Simulation summary

## Ag₂TaHf₅ [P-4m2, no. 115]
r²SCAN+SOC results
remark: doubtful: it includes the strain energy of another functional's geometry
excess enthalpy over a mechanical mixture of Pm-3n Ta₃Ag and Pm-3n Hf₃Ag: -4.010 meV/atom